α-cristobalite SiO2(101), reconstructed and bearing NH2, with 0.6 HCl nm⁻² adsorbed, surface area of 1.63 nm² per cell / r2SCAN+rVV10 (remark: the surface is metastable, as it has a lower form) / mean Bader charge (added Cl held by hydrogen bonds alone): -0.77 e
clean W(110) surface after uptake of 14.2 N atoms/nm², surface area of 0.85 nm² per cell / r2SCAN+rVV10 (remark: a rebuilt layer, which a real surface needn't reach) / average Bader effective charge of introduced N bonded to 4 W, at least one at a height exceeding 0.6 Å above that N: -1.40 e / average N-W bond length for added N bonded to 4 W (at least one of them more than 0.6 Å above the N): 2.096 Å
initially bare ZrN(100), after adsorbing 14.3 H per nm², 0.84 nm² cell / r2SCAN+rVV10 (remark: a rebuilt layer, which a real surface needn't reach) / q_H from Bader charge analysis, averaged over added H with 2 Zr in the first coordination shell: -0.56 e / average H–Zr distance for added H with 2 bonded Zr neighbours: 2.087 Å
(0001) surface of GaN, three quarters of its topmost gallium atoms capped by OH and the remainder by H2O, following adsorption of 1.9 HF per square nanometer, surface area of 1.05 nm² per cell / r2SCAN+rVV10 (remark: a rebuilt layer, which a real surface needn't reach; the polar slab has an unscreened field; the starting surface has a lower form) / q_H from Bader charge analysis, averaged over added H with 1 N in the first coordination shell: 0.38 e / average H–N distance for added H with 1 bonded N neighbours: 1.021 Å
reconstructed, initially clean β-Si3N4(0001) surface with 9.3 adsorbed Cl atoms per nm², surface area of 1.50 nm² per cell / r2SCAN+rVV10 (remark: a rebuilt layer, which a real surface needn't reach) / q_Cl from Bader charge analysis, averaged over added Cl with 1 Si in the first coordination shell: -0.77 e / average Cl–Si distance for added Cl with 1 bonded Si neighbours: 2.029 Å
4H-polytype SiC(000-1) with a single H on each top C atom, after it has adsorbed 6.1 HCl per nm², surface area of 0.98 nm² per cell / r2SCAN+rVV10 (remark: a rebuilt layer, which a real surface needn't reach; on the hexagonally stacked one of this polytype's two terraces) / q_H from Bader charge analysis, averaged over added H with 1 C in the first coordination shell: 0.00 e / average H–C distance for added H with 1 bonded C neighbours: 1.084 Å
pristine CoSi2(111) slab with Si-Co-Si trilayer termination after O adsorption at 3.6 per nm², surface area of 1.10 nm² per cell / r2SCAN+rVV10 (remark: a rebuilt layer, which a real surface needn't reach) / q_O from Bader charge analysis, averaged over added O with 2 Si in the first coordination shell: -1.67 e / average O–Si distance for added O with 2 bonded Si neighbours: 1.659 Å
α-MoO3(010) (initially bare) at a coverage of 7.0 HF/nm², surface area of 1.29 nm² per cell / r2SCAN+rVV10 (remark: a rebuilt layer, which a real surface needn't reach; the slab may be too thin) / q_F from Bader charge analysis, averaged over added F with 1 Mo in the first coordination shell: -0.62 e / average F–Mo distance for added F with 1 bonded Mo neighbours: 1.873 Å
initially bare monoclinic WO3 (001) surface at a HBr coverage of 3.7 nm⁻², surface area of 1.08 nm² per cell / r2SCAN+rVV10 / q_Br from Bader charge analysis, averaged over added Br with 1 W in the first coordination shell: -0.51 e / average Br–W distance for added Br with 1 bonded W neighbours: 2.650 Å
SrO-terminated tetragonal SrTiO3(001), initially clean, with 0.8 HBr nm⁻² adsorbed, surface area of 1.21 nm² per cell / r2SCAN+rVV10 / q_Br from Bader charge analysis, averaged over added Br with 2 Sr in the first coordination shell: -0.82 e / average Br–Sr distance for added Br with 2 bonded Sr neighbours: 3.191 Å
HCl/GaAs(110) (4.4 molecules nm⁻² adsorbed on the clean surface), surface area of 1.35 nm² per cell / r2SCAN+rVV10 / q_H from Bader charge analysis, averaged over added H with 1 As in the first coordination shell: -0.14 e / average H–As distance for added H with 1 bonded As neighbours: 1.502 Å
clean Rh(100) surface after uptake of 3.5 I atoms/nm², surface area of 1.15 nm² per cell / r2SCAN+rVV10 (remark: its electronic state is in doubt; r2SCAN+rVV10's magnetism here may be an artefact) / q_I from Bader charge analysis, averaged over added I with 4 Rh in the first coordination shell: -0.08 e / average I–Rh distance for added I with 4 bonded Rh neighbours: 2.692 Å